Calculated properties

## thermal atomic layer deposition of Ru on Ru(0001) from RuCl₄ and NH₃, with RuCl₄ dosed first, doses: 10 Pa for 2 s then 100 Pa for 10 s, with 5 s purges
a mean-field microkinetic model on r²SCAN+rVV10//rev-vdW-DF2 (worse than guessing on published processes) results
remark: this model missed its lab check; the precursor may be bound too weakly, as this method favours another spin; unlimited, CVD-like growth from an endless supply of gas
net Ru deposition per ALD cycle at 300 °C: 0.80 atoms/nm²